We ran r2SCAN meta-GGA on tetragonal MnN in I-4m2, #119 and found that its magnetic moment is 0.0 μ_B/atom.
We ran PW91 on orthorhombic TiV3O8 in Cmmm, #65 and found that its magnetic moment is 0.3 μ_B/atom.
When cubic MnRhCd2 in Fm-3m, #225 (at 6 GPa) is calculated with LDA (VWN), the magnetic moment is 0.9 μ_B/atom.
When rhombohedral CoAgCu4 in R-3m, #166 is calculated with WC, the magnetic moment is 0.3 μ_B/atom.
When rhombohedral LaRu2BiO6 in R32, #155 is calculated with WC, the magnetic moment is 0.2 μ_B/atom.
When rhombohedral CdFeC2O6 in R-3, #148 is calculated with HSE06 hybrid DFT, the magnetic moment is 0.4 μ_B/atom.
When cubic FeCu2 in Fm-3m, #225 is calculated with DFT (PBEsol), the magnetic moment is 1.0 μ_B/atom.
When monoclinic LiMn2N2F2 in Cm, #8 (+1% biaxial strain in the (001) plane, other dimensions held) is calculated with DFT (PBE) (remark: not the ground state), the magnetic moment is 1.0 μ_B/atom.
We ran revPBE on tetragonal SrMnBi2 in P4/nmm, #129 and found that its magnetic moment is 0.0 μ_B/atom.
When monoclinic Li2NiV3O10 in Pm, #6 is calculated with r2SCAN meta-GGA, the magnetic moment is 0.2 μ_B/atom.
When tetragonal Sr4VMn2O10 in I4/mmm, #139 is calculated with r2SCAN meta-GGA, the magnetic moment is 0.4 μ_B/atom.
We ran DFT (PBEsol) on MgMn6Ga3As3 in P-6m2 (+2.4% biaxial strain in the (0001) plane) and found that its magnetic moment is 1.0 μ_B/atom.
When brannerite-type MnV2O6 in C2/m, #12 is calculated with DFT (PBEsol), the magnetic moment is 0.6 μ_B/atom.
We ran DFT (PBE) on orthorhombic YV2CoH6 in Amm2, #38 and found that its magnetic moment is 0.1 μ_B/atom.
When CoRhAl in P3m1 is calculated with RPBE, the magnetic moment is 0.4 μ_B/atom.
We ran DFT-LDA on orthorhombic MnFe3Ge8 in C222, #21 (-1% uniaxial strain along [010]) and found that its magnetic moment is 0.3 μ_B/atom.